{"formula": "chalcopyrite BeGeN₂", "xc": "r2SCAN meta-GGA", "maximum phonon wavenumber [cm⁻¹]": 924, "frequency of the highest longitudinal optical (LO) mode at the Γ point [cm⁻¹]": 924, "arithmetic mean of the phonon frequencies [cm⁻¹]": 545, "Debye characteristic temperature from the first moment of the phonon spectrum [K]": 1046, "largest gap in the phonon spectrum [cm⁻¹]": 74, "zero-point energy [meV per atom]": 101.4}
{"formula": "NiTeO₄", "sg": "Imma", "case": "at 600 K", "xc": "r²SCAN+U", "median mean free path Λ of thermal energy carriers [nm]": 22, "median speed of heat-carrying phonons [km s⁻¹]": 3.2, "median τ of heat-carrying phonons [ps]": 7.4}